Calculated properties

a 6-atom Ru cluster on α-cristobalite SiO2(101) with 4.9 NH2 per nm², lowest form found, unreacted with the surface
functional: r2SCAN+rVV10
remark: this method missed its lab check; may include a change of the surface itself; rests on an intact structure that is metastable against reacting with the surface; the surface is metastable, as it has a lower form
dissociation energy into adsorbed 3-atom and 3-atom clusters: 5.09 eV

6-atom Mo cluster on the bare TiC(100) surface, most stable configuration found, no reaction with the surface
functional: DFT-PBEsol
remark: the same calculation in r2SCAN+rVV10 missed its lab check; rests on an intact structure that is metastable against reacting with the surface
dissociation energy into adsorbed 3-atom and 3-atom clusters: 2.97 eV